LaAl3O6 (C2/c), Sr substituting for La, 1 in 4; SevenNet-0 (machine-learned potential); ΔE_sub 2.8 eV
Sc₂HfRu₃ (P3̄m1), Ni_Ru (next to 1 Hf and 7 Sc), 1/18 substitution; PET-OMat-S (machine-learned potential); ΔE_sub -0.2 eV
Ca₃Cu₂Al₇ (C2/m), (100) surface plane, 9.0-Å-thick slab; SG4 (remark: doubtful: it includes the strain energy of another functional's geometry); surface formation energy 1.2 J/m²
FrK₂NbO₄ (I4̄2m), (100) surface plane, 13.0-Å-thick slab; HSE06 hybrid DFT; computed smallest valence-to-conduction band gap at the same k-point 4.356 eV